{"formula": "surface reaction HCOOH(ads) → HCO(ads) + OH(ads) on C2H5-covered Ru(0001) (4.9 C2H5 per nm²)", "case": "surface cell area 1.02 nm²", "xc": "rev-vdW-DF2", "remark": "the layer has a lower arrangement that the search missed; the search may have missed a lower arrangement of the layer", "C-O separation at the saddle point for the dissociating bond [Å]": 1.92, "absolute value of the transition-state imaginary frequency, frozen slab [1/cm]": 259, "Bader charge on the adsorbate in the transition state (net) [e]": -0.81, "ZPE correction to E_a,fwd [eV]": -0.03}